1. BeSrBa₂O₄ [P2₁/c, no. 14], (0 0 1) facet: r2SCAN+rVV10 (remark: about 1.4 eV more on a face of like energy) ionisation energy I at the semilocal level 2.18 eV, semilocal electron affinity χ = E_vac − EC -1.12 eV
2. GdAlO3 [P63/mmc]: r2SCAN maximum atomic magnetic moment μ_max 6.85 μB, saturation magnetization 0.00 T, energetic preference for ferromagnetism over the lowest-lying alternative ordering -5 meV per magnetic atom; vs experiment: GdAlO3 (Pnma): ordered moment 6.1 μB (for Gd, below 0.83 of the Néel temperature, neutron diffraction)